Calculated properties

We ran HISS on tetragonal FeTi4(100) surface in I4/m, #87 (14.1 Å film) and found that its work function is 3.8 eV.